| Crystal | System | Functional | Remark | ⁹¹Zr quadrupole coupling constant CQ [MHz] | Site spin magnetisation (Voronoi-cell integration) [electrons] |
|---|---|---|---|---|---|
| monoclinic ZrO2 | Cd_Zr defect, charge -1, spin 1/2, about C1 symmetry, nucleus: Zr with 7 O at 2.06 to 2.29 Å, 2.15 Å from the atom with the most spin | PBEsol on HSE06 geometries | this charge is never the stable one | 24.1 | -0.007 |